DFT results

Compound & Symmetry & Functional & net magnetization [Bohr magnetons per atom] \\
\hline
tetragonal YOF & P4/nmm, no. 129 & r²SCAN & 0.00 \\